Computed values

Formula; Symmetry; Case; Theory; Result
rhombohedral CaLa₂P; R3̄m; (112̄0) surface plane, 4.0 Å film; vdW-DF-C09; density of states within about 0.2 eV of the Fermi energy 1.475 states/eV per atom
CoPt2Ni3; P-3m1; (10-10) surface, 9.1 Å film; DFT (PBEsol); "density of states within about 0.2 eV of the Fermi energy 1.401 states/eV per atom; spin polarisation in the vicinity of the Fermi level -67.53 %; largest local magnetic moment (spin contribution) 2.027 Bohr magnetons"
tetragonal TiNbSe; P4/nmm; two-dimensional (2D) nanosheet, 1 layer; MS-B86bl; density of states within about 0.2 eV of the Fermi energy 0.606 states/eV per atom
orthorhombic SnGe₂; Cmcm; (001) surface plane, 6.9 Å film, hydrogen-capped; r2SCAN+SOC; density of states within about 0.2 eV of the Fermi energy 0.033 states/eV per atom
tetragonal Ti₈Ta; I4/mmm; (100) surface plane, 8.7 Å film; r2SCAN+D3(BJ); density of states within about 0.2 eV of the Fermi energy 1.351 states/eV per atom
monoclinic Pt₇Sn₃; C2/m; (110) surface plane, 7.6 Å film; DFT (r2SCAN); density of states within about 0.2 eV of the Fermi energy 0.442 states/eV per atom
MnFe3Ni2; P4mm; (110) surface, 4.0 Å film; HSE12s; "density of states within about 0.2 eV of the Fermi energy 0.340 states/eV per atom; spin polarisation in the vicinity of the Fermi level -30.69 %; largest local magnetic moment (spin contribution) 4.199 Bohr magnetons"
LaYAgZn; F-43m; (110) surface, 12.9 Å film; HSEsol; density of states within about 0.2 eV of the Fermi energy 0.755 states/eV per atom
hexagonal Sc₃IrRh₂Sn₃; P6̄2m; (101̄0) surface plane, 12.8 Å film; DFT (LDA); density of states within about 0.2 eV of the Fermi energy 0.684 states/eV per atom
CaZn; R-3m; -; hybrid DFT (HSE06); "density of states within about 0.2 eV of the Fermi energy 0.624 states/eV per atom; ⟨v_F⟩ 6.006 10⁵ m/s"
Sc2Cu2Bi; P4/mbm; (101) surface, 6.7 Å film; DFT (PBEsol); density of states within about 0.2 eV of the Fermi energy 0.694 states/eV per atom
IrCoAl₂; -; (110) surface slab, about 10 Å thick, with Ge for the outermost Al; DFT (PBEsol); density of states within about 0.2 eV of the Fermi energy 0.401 states/eV per atom